Calculated properties

the gas-phase reaction Sn(NHtBu)4 → Sn(NHtBu)3 + NHtBu was studied in a collision-limit estimate on ωB97M-V//PBE0-D3(BJ) (remark: not checked against measurements), where its upper bound on log10(k∞/s⁻¹) at 200 °C equals -9.9, its upper bound on log10(k∞/s⁻¹) at 300 °C equals -4.5 and its upper bound on log10(k∞/s⁻¹) at 400 °C equals -0.7. BaPd in Cmcm (axes a < c < b) was studied in PBEsol + Boltzmann transport with electron-phonon scattering (remark: the same calculation in r2SCAN missed its lab check on Hall coefficients for a constant mean free path; so anisotropic that a polycrystal's value can lie far from the mean; the functionals disagree on the Hall coefficient's sign), where its ordinary Hall effect (OHE) coefficient in a weak a-axis magnetic field at 295 K (negative for electrons) equals 32.5 ×10⁻¹⁰ m³/C, its ordinary low-field Hall coefficient RH for B ∥ b at 295 K (negative for electrons) equals 40.2 ×10⁻¹⁰ m³/C, its low-field ordinary RH (295 K, H ∥ c) equals -23.2 ×10⁻¹⁰ m³/C, its ordinary Hall effect (OHE) coefficient averaged over orientations at 295 K (weak field, negative for electrons) equals 16.5 ×10⁻¹⁰ m³/C and its 295 K Hall mobility calculated from directional means (phonon scattering only) equals 58 cm²/Vs. Within r²SCAN-D4/SMD//B3LYP-D4 with no outer waters, the aqueous conversion of HSO3⁻ (singlet, protonated at O) to HSO3⁻ (singlet, protonated at S) (ligand, in any protonation state: sulfite) (remark: not checked against measurements) is found to have a ΔG⦵ at 25 °C of -10.5 kJ mol⁻¹. Interstitial H in zinc-blende ZnSe in F-43m (in its lowest form at each charge) was studied in DFT-r2SCAN (remark: not checked against measurements), where its lowest principal value of the defect elastic dipole, q = +1, Fermi energy at the valence-band maximum (expansion positive) equals 5.4 eV, its intermediate principal component of the defect elastic dipole in charge state +1, Fermi energy at the valence-band maximum, positive for a defect that expands the host equals 5.4 eV and its most positive principal value of the elastic dipole tensor for charge state +1, Fermi level pinned at the VBM (positive for an expansive defect) equals 7.8 eV. Within scalar-relativistic r²SCAN, an isolated pair of neutral Ge and La atoms (lowest electronic state found, spin-unrestricted) is found to have a number of excess majority-spin electrons at a distance of 0.3 Å of 1, a number of excess majority-spin electrons at a distance of 0.35 Å of 1, a number of excess majority-spin electrons at a distance of 0.4 Å of 1, a number of excess majority-spin electrons at a distance of 0.45 Å of 1, a number of excess majority-spin electrons at a distance of 0.5 Å of 1 and a number of excess majority-spin electrons at a distance of 0.6 Å of 7. Within DFT-r2SCAN, an O atom (bonded to 2 Ga and 1 Zn; to 2 Ga and 2 Zn without the defect; 2.70 Å from the defect) at an O vacancy holding one H (charge +1; as H on metal; the missing O was bonded to 1 In and 2 Ga; nearest metals Ga at 1.9 Å, Ga at 2.1 Å, In at 2.3 Å, Zn at 2.8 Å and Zn at 3.1 Å) in amorphous InGaZnO4 (remark: such values missed their lab check; a learned potential made the glass; includes a lasting rearrangement of the glass) is found to have a ¹⁷O NMR quadrupolar coupling parameter C_Q of 4.40 MHz and an EFG tensor asymmetry of 0.65. An N atom (bonded to H and C) of gaseous isocyanic acid (HNCO) (isolated molecule) was studied in HSE06 ΔSCF on r²SCAN+rVV10 geometries, where its N 1s binding energy (referenced to the vacuum level, calibrated to one measured line) equals 406.45 eV and its N 1s binding energy shift relative to N bonded to 3 H in gas-phase NH₃ equals 0.93 eV. the gas-phase dissociative electron attachment e⁻ + ScH2(NH2) → ScH2⁻ + NH2 was studied in B2GP-PLYP-D3(BJ)//ωB97X-D3(BJ) (remark: not checked against measurements), where its 0 K thermochemical threshold energy equals 3.78 eV. An O atom (bonded to 3 In; 3.86 Å from the defect) at interstitial H (charge -1; as a hydroxyl; nearest metals Zn at 2.4 Å, Zn at 2.5 Å, In at 2.6 Å, In at 2.8 Å and In at 3.0 Å) in non-crystalline In–Ga–Zn oxide with [In]:[Ga]:[Zn] = 2:1:1 was studied in HSE06 on r²SCAN geometries (remark: such values missed their lab check; a learned potential made the glass; metals trap two of the electrons, and in HSE06 such forms are almost never as stable as charge +1), where its ¹⁷O NMR quadrupolar coupling parameter C_Q equals 4.78 MHz. the 180° domain wall on the (10-10) plane in wurtzite Ga₀.₅₆₅Sc₀.₄₃₅N (zigzag IDB* wall, 1 random configuration, cell size 216 sites) was studied in r²SCAN+rVV10 (remark: not checked against measurements), where its domain wall formation energy per unit area equals 212 mJ/m² and its mean Eb for domain wall motion by one step, wall kept flat equals 241 mJ/m². Within optB88-vdW//rev-vdW-DF2, the elementary step SiH₂N(C(CH₃)(NCH₃))(CH₃)* → SiH₂* + Me-amd* on the (111) surface of iridium (Me-amd: N,N'-dimethylacetamidinate) (remark: not checked against measurements) is found to have a reaction energy E_rxn, non-interacting separate adsorbates of -0.23 eV. Chromium substituting for aluminum in zinc-blende AlAs in F-43m, cubic was studied in DD-RSH-CAM (remark: this method missed its lab check on levels), where its zero-phonon line for electron capture in charge state 0 equals 1.37 eV, its structural relaxation energy after a defect of charge 0 captures an electron equals 0.21 eV, its average vibrational quantum for electron capture by a centre of charge 0 equals 36 meV, its lower bound on the HR factor for electron capture at charge 0 equals 5.9, its classical nonradiative multiphonon (NMP) barrier for electron capture in charge state 0 equals 1.62 eV and its PL band maximum ħω_max for radiative capture of a CBM electron in charge state 0 equals 1.16 eV.